First-principles data

| compound | symmetry | functional | result |
|---|---|---|---|
| Bi₂PdIrO₈ (bismuth palladium iridium oxide) | P2/m, #10 | r2SCAN | sizes of spin moments (with spin-orbit coupling, Ir) 0.50 μB |
| TbMnSi (terbium manganese silicide) | P4/nmm, #129 | r2SCAN | colour CIELAB (L*) 75; colour CIELAB (a*) 1; colour CIELAB (b*) 4; colour CIELAB (C*) 4 |